Calculated properties

Calculations on Rh/Si-terminated B20 RhSi(100) with a flat, clean surface (terminated with the top layer 0.89 Å above the next (Rh/Si) layer, (1×1) surface cell) with LAK + Boltzmann transport (remark: the same calculation in r2SCAN missed its lab check on pure metals; leaves out conduction by topological surface states) yield a diffuseness 1 - p of electron scattering (share of drift momentum lost, 0 if specular) of 0.182, an added resistivity times thickness per surface of a thick film (averaged over current directions) of 24.34 μΩ cm nm, an added resistivity times thickness per surface of a thick film (current along the less resistive of two perpendicular surface axes) of 23.88 μΩ cm nm, an added resistivity times thickness per surface of a thick film (current along the more resistive of two perpendicular surface axes) of 24.80 μΩ cm nm, a diffuseness 1 - p of electron scattering (share of drift momentum lost, 0 if specular) (before relaxation) of 0.185 and an added resistivity times thickness per surface of a thick film (if it were fully diffuse) of 133.70 μΩ cm nm.
With PBEsol + Boltzmann transport, we obtain for CaF2-type AuAl₂(110) with a single adsorbed Cl atom per supercell (simulation cell covering 153 Å² of surface) (remark: the same calculation in r2SCAN missed its lab check on pure metals; the bare face reconstructs in this cell) a diffuseness 1 - p of electron scattering (share of drift momentum lost, 0 if specular) of 0.386, an added resistivity times thickness per surface of a thick film (averaged over current directions) of 6.78 μΩ cm nm, an added resistivity times thickness per surface of a thick film (current along [1-10]) of 5.00 μΩ cm nm, an added resistivity times thickness per surface of a thick film (current along [001]) of 8.51 μΩ cm nm, a diffuse-scattering cross-section per defect of 15.0 Å² and a rise in resistivity times thickness over the clean surface's, scaled to one defect per nm² of 2.63 μΩ cm nm.